Computed values

PBEsol+DMFT gives CdI2-type TiTe2 a largest lasting magnetic moment of any d shell in the paramagnetic regime of 0.131 μ_B, a largest equal-time local magnetic moment of any d shell of 1.546 μ_B and a quasiparticle mass enhancement factor m*/mb of 1.149.

PBEsol+DMFT gives Mn8Te3Se5 in Cm (remark: not the ground state) a largest lasting magnetic moment of any d shell in the paramagnetic regime of 3.892 μ_B and a largest equal-time local magnetic moment of any d shell of 4.002 μ_B.